Task: estimate the r2SCAN meta-GGA result for Ge₅Mo₃Si₃W (space group P4mm).
Answer: lattice constant a 3.276 Å and lattice constant c 16.12 Å

Q: What does MACE-MPA-0 (machine-learned potential) give for GeS₂Sc₄Sn (space group P2/m)?
A: The volume is 20.0 Å³ per atom.